DFT results

Q: What does r2SCAN shifted to the HSE06 gap give for terbium metaborate (Pbcn)?
A: The a-axis refractive index at 589 nm is 1.74, the refractive index n along [010] at λ = 589 nm is 1.71 and the refractive index nc at 589 nm is 1.74.

Task: estimate the r2SCAN+rVV10 shifted to the HSE06 gap result for Ag1 Cd2 In1 Se4 (I4̄2m).
Answer: real part of the refractive index at 589 nm with the electric field perpendicular to c 2.79 and refractive index nc at 589 nm 2.72

Task: estimate the r2SCAN shifted to the HSE06 gap result for Ca2 Hf1 N4 Zr1 (P2/m).
Answer: refractive index n for 589 nm light polarised normal to (001) 3.24, a-axis refractive index at 589 nm 3.43 and refractive index n along [010] at λ = 589 nm 3.43

Task: estimate the r2SCAN shifted to the HSE06 gap result for As1 O3 Sc1 (C2/c).
Answer: refractive index n along [010] at λ = 589 nm 1.98, principal refractive index at 589 nm (53° from a) 2.01 and 589 nm refractive index for polarization 36° off the c-axis 2.09

Q: What does r2SCAN shifted to the HSE06 gap give for YBiMoO6 (P-31c)?
A: The real part of the refractive index at 589 nm with the electric field perpendicular to c is 2.75 and the refractive index nc at 589 nm is 2.71.

Task: estimate the r2SCAN shifted to the HSE06 gap result for K1 Nd1 O8 S2 (P2₁/c).
Answer: refractive index n along [010] at λ = 589 nm 1.64, principal refractive index at 589 nm (30° from a) 1.65 and 589 nm refractive index for polarization 33° off the c-axis 1.69

Q: What does r2SCAN shifted to the HSE06 gap+SOC give for Au1 Ba6 P3 (P2₁/m)?
A: The 589 nm refractive index for polarization 3° off the c-axis is 2.73, the refractive index n along [010] at λ = 589 nm is 3.03 and the refractive index at 589 nm nearly parallel to a* is 3.32.

Q: What does r2SCAN+rVV10 shifted to the HSE06 gap give for Cl6 Cs1 Y1 Zn1 (P312)?
A: The real part of the refractive index at 589 nm with the electric field perpendicular to c is 1.68 and the refractive index nc at 589 nm is 1.67.